Simulation summary

| Formula | Space group | Method | Remark | Result |
|---|---|---|---|---|
| yttrium scandium nitride (Y4ScN5) | C2/m, No. 12 | r2SCAN+rVV10 | - | ΔEf -2.04 eV atom⁻¹ |
| SmOBr | P4/nmm, No. 129 | DD-r2SCANH | 4f levels left out | theoretical band gap Eg 6.78 eV |